Calculated properties

## Li3N (P6/mmm), O dopant on a N site (ON), site fraction 1/8
r²SCAN results
energy of substitution: -2.74 eV

## TaW2MoP4 (P3m1), Sb dopant on a P site (SbP) (next to 3 Mo and 3 W), site fraction 1/16
WC results
remark: doubtful: it includes the strain energy of another functional's geometry
energy of substitution: 3.17 eV

## Hf3Zr4TiN8 (R-3m), Cl dopant on a N site (ClN) (next to 3 Hf and 3 Zr), site fraction 1/16
r2SCAN+SOC results
remark: doubtful: it includes the strain energy of another functional's geometry
energy of substitution: 4.97 eV

## In2Al2PSb3 (P1), Sn dopant on a Sb site (SnSb) (site 2 of 3), site fraction 1/12
PET-OMat-S (machine-learned potential) results
energy of substitution: 0.83 eV

## Nb5Bi (C2/m), Sn dopant on a Bi site (SnBi), site fraction 1/4
HSE06 results
remark: doubtful: it includes the strain energy of another functional's geometry
energy of substitution: -0.81 eV

## Sc4Sb3Se (Pmm2), S dopant on a Se site (SSe), site fraction 1/4
PET-OMAD-S (machine-learned potential) results
energy of substitution: -0.16 eV

## Mg2Hg2ZnS5 (Cm), As dopant on a S site (AsS) (next to 2 Hg, 1 Mg and 1 Zn), site fraction 1/15
vdW-DF3-opt1 results
remark: doubtful: it includes the strain energy of another functional's geometry
energy of substitution: 2.28 eV

## Pt3Al (Pm-3m), Rh substituting for Al, 1 in 8
PBEsol results
energy of substitution: 3.52 eV